DFT results

a Si dangling bond (backed by three O) with added F near the interface of SiO2 on Si(001) (model 4), 3.3 Å into the amorphous SiO2 from interface 1 by DFT (r2SCAN) (remark: one site in one model; shallow levels aren't counted; a lower structure may be missing) → stable charge state throughout the Si band gap 0.00 e
Si dangling bond (backed by two Si and one O) with added H near the interface of La-doped HfO2/SiO2 on Si(001), in the silicon layer, 0.4 Å away from interface 4 with SiO2, bottom (001) face by hybrid DFT (HSE06) (remark: one site in one model; shallow levels aren't counted; a lower structure may be missing) → stable charge state throughout the Si band gap 0.00 e
O vacancy close to the Si(001)/Si4O5N2 interface, interface 2, depth 1.3 Å into a-Si4O5N2, 2 silicon neighbors by HISS (remark: one site in one model; shallow levels aren't counted) → stable charge state throughout the Si band gap 0.00 e